Calculated properties

| compound | case | method | remark | result |
|---|---|---|---|---|
| cation-codoped polar orthorhombic ZrO2 containing Y (6.25% of cation sites) and Nb (6.25% of cation sites) | stress-free, one SQS (Zr28Y2Nb2O64), homogeneous switching, polar layers become spacers and spacers become polar | DFT-PBEsol | not checked against measurements | barrier height for polarization switching 33.7 meV per formula unit; energy difference between the reversed and initial states at fixed dopant positions -1.4 meV per formula unit; spontaneous polarisation along c, taken as half the switched charge 54.0 μC/cm² |
| polar orthorhombic (Pca21) ZrO2 with Y on 3.12% of the cation sites and F on 1.56% of the anion sites | stress-free, one quasi-random Zr31YO63F cell, uniform polarization reversal through the tetragonal structure | HSE06 on r²SCAN+rVV10 geometries | not checked against measurements | barrier height for polarization switching 40.4 meV per formula unit |
| polar Pca2₁ phase of ZrO2 with 12.5 cat.% Sn | stress-free, one Zr28Sn4O64 SQS, homogeneous ferroelectric reversal, oxygen shifting across the cation planes via the Pbcm phase | HSE06 on r²SCAN+rVV10 geometries | not checked against measurements | barrier height for polarization switching 165.4 meV per formula unit |
| polar Pca2₁ Hf0.5Zr0.5O2 containing Ca on 3.12% of cation sites together with compensating O-site vacancies on 1.56% of O sites | zero stress, single Zr16Hf15CaO63 SQS, homogeneous polarization switching via the tetragonal phase | DFT (LDA) | not checked against measurements | barrier height for polarization switching 42.7 meV per formula unit; energy difference between the reversed and initial states at fixed dopant positions 16.1 meV per formula unit; spontaneous polarisation along c, taken as half the switched charge 51.4 μC/cm² |
| polar orthorhombic (Pca21) ZrO2 with Gd on 6.25% of the cation sites and compensating vacancies on 1.56% of the O sites | (001) film at -1% biaxial strain, one quasi-random Zr30Gd2O63 cell, uniform polarization reversal with the polar and spacer layers swapping roles | DFT-PBEsol | not checked against measurements | barrier height for polarization switching 23.1 meV per formula unit; energy difference between the reversed and initial states at fixed dopant positions 10.6 meV per formula unit; spontaneous polarisation along c, taken as half the switched charge 50.7 μC/cm² |
| wurtzite GaN doped with 8.33% Y on the cation sites | (0001) thin film, in-plane biaxial strain +2%, one Ga44Y4N48 quasirandom supercell, homogeneous ferroelectric switching along the path through the planar h-BN-like configuration | DFT (LDA) | not checked against measurements | barrier height for polarization switching 411.0 meV per formula unit; energy difference between the reversed and initial states at fixed dopant positions 0.3 meV per formula unit |
| wurtzite GaN co-doped with Mg (4.17% of cation sites) and Si (4.17% of cation sites) | stress-free, one Ga44Mg2Si2N48 SQS, homogeneous ferroelectric reversal along the path through the layered-hexagonal nonpolar reference | DFT-r2SCAN | not checked against measurements | barrier height for polarization switching 481.7 meV per formula unit; energy difference between the reversed and initial states at fixed dopant positions 0.5 meV per formula unit; spontaneous polarisation along c, taken as half the switched charge 133.9 μC/cm² |
| Hf0.75Zr0.25O2, polar orthorhombic phase (Pca21) | σ = 0, Hf24Zr8O64 SQS (one configuration), lowest path found for P reversal of 32 f.u., no constraint on the path | r²SCAN+rVV10 | not checked against measurements | barrier height for polarization switching 58.7 meV per formula unit |
| polar Pca2₁ Hf0.5Zr0.5O2 containing Ca on 3.12% of cation sites together with compensating O-site vacancies on 1.56% of O sites | uniform switching through the tetragonal structure, (111) film, ε_biax = -2%, one quasirandom Zr16Hf15CaO63 cell | r²SCAN+rVV10 | not checked against measurements; the tetragonal structure is distorted | barrier height for polarization switching 48.9 meV per formula unit; energy difference between the reversed and initial states at fixed dopant positions 24.8 meV per formula unit; spontaneous polarisation along c, taken as half the switched charge 52.0 μC/cm²; out-of-plane Ps 31.0 μC/cm² |
| polar orthorhombic (Pca21) HfO2 | stress-free, uniform polarization reversal through the tetragonal structure | DFT-r2SCAN | not checked against measurements | barrier height for polarization switching 84.6 meV per formula unit |
| wurtzite Ga0.75Sc0.25N with Al on 50% of the cation sites | stress-free, one quasi-random Al24Sc12Ga12N48 cell, uniform polarization reversal through the layered hexagonal structure | HSE06 on r²SCAN+rVV10 geometries | not checked against measurements | barrier height for polarization switching 173.8 meV per formula unit |
| wurtzite ZnO doped with 16.7% Mg on the cation sites | (0001) film biaxially strained by +2%, one Zn40Mg8O48 SQS, P reversal in 48 f.u., lowest path found, path unconstrained | DFT (LDA) | not checked against measurements | barrier height for polarization switching 55.3 meV per formula unit |
| polar Pca2₁ ZrO2 containing Sc on 18.8% of cation sites together with compensating O-site vacancies on 4.69% of O sites | σ = 0, Zr26Sc6O61 SQS (one configuration), lowest path found for P reversal of 32 f.u., no constraint on the path | DFT-r2SCAN | not checked against measurements; a more distorted form of the stress-free polar phase is lower | barrier height for polarization switching 14.0 meV per formula unit |
| polar Pca2₁ ZrO2 containing Sr on 3.12% of cation sites together with compensating O-site vacancies on 1.56% of O sites | (111)-oriented film at -1% epitaxial strain, biaxial, one Zr31SrO63 special quasirandom structure, uniform switching in which polar layers become spacers and vice versa | r²SCAN+rVV10 | not checked against measurements | barrier height for polarization switching 46.2 meV per formula unit; energy difference between the reversed and initial states at fixed dopant positions 27.6 meV per formula unit; spontaneous polarisation along c, taken as half the switched charge 50.5 μC/cm²; out-of-plane Ps 29.8 μC/cm² |
| polar orthorhombic (Pca21) ZrO2 with Sn on 6.25% of the cation sites and uncompensated vacancies on 3.12% of the O sites | stress-free, one quasi-random Zr30Sn2O62 cell, uniform polarization reversal with the polar and spacer layers swapping roles | DFT-PBEsol | not checked against measurements | barrier height for polarization switching 53.1 meV per formula unit; energy difference between the reversed and initial states at fixed dopant positions 42.5 meV per formula unit; spontaneous polarisation along c, taken as half the switched charge 48.9 μC/cm² |
| polar orthorhombic (Pca21) ZrO2 with Ca on 3.12% of the cation sites and compensating vacancies on 1.56% of the O sites | (001) film at 0% biaxial strain, one quasi-random Zr31CaO63 cell, lowest unconstrained path found for polarization reversal in 32 formula units | r²SCAN+rVV10 | not checked against measurements | barrier height for polarization switching 28.0 meV per formula unit |
| wurtzite AlN doped with 4.17% In on the cation sites | σ = 0, Al46In2N48 SQS (one configuration), lowest path found for P reversal of 48 f.u., no constraint on the path | DFT-PBEsol | not checked against measurements | barrier height for polarization switching 87.7 meV per formula unit |
| polar Pca2₁ phase of ZrO2 with 3.12 cat.% Te | σ = 0, Zr31TeO64 SQS (one configuration), lowest path found for P reversal of 32 f.u., no constraint on the path | DFT-r2SCAN | not checked against measurements | barrier height for polarization switching 45.4 meV per formula unit |
| polar orthorhombic (Pca21) ZrO2 with Al on 6.25% of the cation sites, Ge on 3.12% of the cation sites and compensating vacancies on 1.56% of the O sites | stress-free, one quasi-random Zr29Al2GeO63 cell, uniform polarization reversal with oxygen crossing the cation planes, through Pbcm | DFT-r2SCAN | not checked against measurements; the polar phase is strongly distorted | barrier height for polarization switching 164.8 meV per formula unit; energy difference between the reversed and initial states at fixed dopant positions 15.3 meV per formula unit; spontaneous polarisation along c, taken as half the switched charge 82.9 μC/cm² |
| La–Ge co-doped polar o-phase Hf0.5Zr0.5O2 (Pca2_1) with La on 12.5% and Ge on 6.25% of cation sites, compensated by vacancies on 3.12% of O sites | stress-free, one Hf13Zr13La4Ge2O62 SQS, homogeneous ferroelectric reversal, oxygen shifting across the cation planes via the Pbcm phase | HSE06 on r²SCAN+rVV10 geometries | not checked against measurements; includes an atom's hop to another site | barrier height for polarization switching 209.8 meV per formula unit |
| wurtzite GaN doped with 4.17% B on the cation sites | (0001) thin film, in-plane biaxial strain +1%, one Ga46B2N48 quasirandom supercell, homogeneous ferroelectric switching along the path through the planar h-BN-like configuration | HSE06 on r²SCAN+rVV10 geometries | not checked against measurements | barrier height for polarization switching 494.0 meV per formula unit |
| polar orthorhombic (Pca21) Hf0.5Zr0.5O2 with Sn on 12.5% of the cation sites | stress-free, one quasi-random Hf14Zr14Sn4O64 cell, uniform polarization reversal through the tetragonal structure | DFT-r2SCAN | not checked against measurements; the tetragonal structure is no minimum here, so the path may pass by others | barrier height for polarization switching 56.8 meV per formula unit; energy difference between the reversed and initial states at fixed dopant positions 1.9 meV per formula unit; spontaneous polarisation along c, taken as half the switched charge 46.4 μC/cm² |
| polar orthorhombic (Pca21) Hf0.5Zr0.5O2 with N on 3.12% of the anion sites and compensating vacancies on 1.56% of the O sites | stress-free, one quasi-random Hf16Zr16O61N2 cell, uniform polarization reversal through the tetragonal structure | DFT-r2SCAN | not checked against measurements | barrier height for polarization switching 50.8 meV per formula unit; energy difference between the reversed and initial states at fixed dopant positions 11.4 meV per formula unit; spontaneous polarisation along c, taken as half the switched charge 47.9 μC/cm² |
| wurtzite Al0.67Sc0.33N doped with 16.7% Ga on the cation sites | (0001) thin film, in-plane biaxial strain 0%, one Al24Sc16Ga8N48 quasirandom supercell, homogeneous ferroelectric switching along the path through the planar h-BN-like configuration | DFT-PBEsol | not checked against measurements | barrier height for polarization switching 230.5 meV per formula unit; energy difference between the reversed and initial states at fixed dopant positions 1.9 meV per formula unit |
| polar orthorhombic (Pca21) HfO2 with Ce on 6.25% of the cation sites | (001) film at -2% biaxial strain, one quasi-random Hf30Ce2O64 cell, uniform polarization reversal with the polar and spacer layers swapping roles | DFT-r2SCAN | not checked against measurements | barrier height for polarization switching 74.7 meV per formula unit; energy difference between the reversed and initial states at fixed dopant positions 0.0 meV per formula unit; spontaneous polarisation along c, taken as half the switched charge 55.8 μC/cm² |
| La–Sc co-doped polar o-phase HfO2 (Pca2_1) with La on 6.25% and Sc on 6.25% of cation sites, compensated by vacancies on 3.12% of O sites | σ = 0, Hf28La2Sc2O62 SQS (one configuration), lowest path found for P reversal of 32 f.u., no constraint on the path | HSE06 on r²SCAN+rVV10 geometries | not checked against measurements | barrier height for polarization switching 45.6 meV per formula unit |
| wurtzite GaN doped with 33.3% Y on the cation sites | (0001) thin film, in-plane biaxial strain +1%, one Ga32Y16N48 quasirandom supercell, homogeneous ferroelectric switching along the path through the planar h-BN-like configuration | DFT-r2SCAN | not checked against measurements | barrier height for polarization switching 288.0 meV per formula unit; energy difference between the reversed and initial states at fixed dopant positions 0.1 meV per formula unit |
| wurtzite GaN doped with 50% Er on the cation sites | stress-free, one Ga24Er24N48 SQS, homogeneous ferroelectric reversal along the path through the layered-hexagonal nonpolar reference | HSE06 on r²SCAN+rVV10 geometries | not checked against measurements | barrier height for polarization switching 149.1 meV per formula unit |
| wurtzite GaN doped with 8.33% Lu on the cation sites | (0001) film biaxially strained by 0%, one Ga44Lu4N48 SQS, P reversal in 48 f.u., lowest path found, path unconstrained | DFT-PBEsol | not checked against measurements | barrier height for polarization switching 101.0 meV per formula unit |
| polar orthorhombic (Pca21) Hf0.5Zr0.5O2 with Ti on 6.25% of the cation sites | (111) film at -3% biaxial strain, one quasi-random Hf15Zr15Ti2O64 cell, uniform polarization reversal with the polar and spacer layers swapping roles | r²SCAN+rVV10 | not checked against measurements | barrier height for polarization switching 31.3 meV per formula unit; energy difference between the reversed and initial states at fixed dopant positions -0.4 meV per formula unit; spontaneous polarisation along c, taken as half the switched charge 60.8 μC/cm²; out-of-plane Ps 36.7 μC/cm² |
| cation-codoped polar orthorhombic ZrO2 containing La (6.25% of cation sites) and Nb (6.25% of cation sites) | stress-free, one SQS (Zr28La2Nb2O64), homogeneous switching, polar layers become spacers and spacers become polar | DFT-PBEsol | not checked against measurements | barrier height for polarization switching 26.4 meV per formula unit; energy difference between the reversed and initial states at fixed dopant positions -2.6 meV per formula unit; spontaneous polarisation along c, taken as half the switched charge 52.3 μC/cm² |
| wurtzite GaN with Mg on 16.7% of the cation sites and Zr on 16.7% of the cation sites | stress-free, one quasi-random Ga32Mg8Zr8N48 cell, uniform polarization reversal through the layered hexagonal structure | HSE06 on r²SCAN+rVV10 geometries | not checked against measurements | barrier height for polarization switching 233.6 meV per formula unit |